- CaC2-type LuC2 (I4/mmm): DFT (r2SCAN) electron-phonon resistivity at 300 K 14.0 micro-ohm cm
- C15 Mo2Hf: DFT (r2SCAN) electron-phonon resistivity at 300 K 12.0 micro-ohm cm